F2 adsorbed on amorphous SiO2 with 4.1 OH per nm², coverage 0.69 per nm², intact
functional: HSE06-D3//r²SCAN+rVV10
remark: the same calculation in r2SCAN+rVV10 missed its lab check; one small patch, and a learned potential made the glass; the surface is metastable, as it has a lower form; at best metastable, as a reacted form is lower in r2SCAN+rVV10
adsorption energy (negative if bound): 0.11 eV